Calculated properties

[PBE] (100) tetragonal BaSrHf2O6 surface (#121), film 11.6 angstroms in thickness: EA = 2.2 eV
[HSE06@PBE] PbSnTe2 (P4/mmm), (110) surface, 19.4 Å film: EA = 3.4 eV